Computed values

AgCd2InSe4 (I-42m), N replacing Se
functional: r2SCAN+rVV10 with HSE06 band edges
remark: further charges may be stable
(0/−) charge transition level above the VBM: 0.30 eV
(0/−) charge transition level below the CBM: 0.90 eV

CuPt-ordered Ga0.5Al0.5As, Si replacing Al
functional: DD-RSH-CAM
(+/0) charge transition level above the VBM: 1.91 eV
(+/0) charge transition level below the CBM: 0.01 eV